r²SCAN run on melt-quenched amorphous Ga₅Ge₂₆As₁₇Se₅₂ (remark: a learned potential made the glass) finished: static dielectric constant ε0 = 13.845
r²SCAN run on melt-quenched amorphous 49.6Al₂O₃·37.4SiO₂·13Y₂O₃ (remark: a learned potential made the glass) finished: static dielectric constant ε0 = 7.984
r²SCAN run on amorphous B31Si31Na25P13 oxide (remark: a learned potential made the glass) finished: static dielectric constant ε0 = 4.917
r²SCAN run on amorphous In49Ge29Zn14Sn8 oxide (remark: a learned potential made the glass) finished: static dielectric constant ε0 = 14.349